First-principles data

[PET-OMat-S (machine-learned potential)] CV2 [P-3m1, trigonal], (11-20)-oriented surface, thickness t = 5.7 Å: surface energy = 3.36 J/m2
[EAM (force field)] CuAu2Pt3 [C2/m, monoclinic], (100)-oriented surface, thickness t = 12.9 Å: surface energy = 1.88 J/m2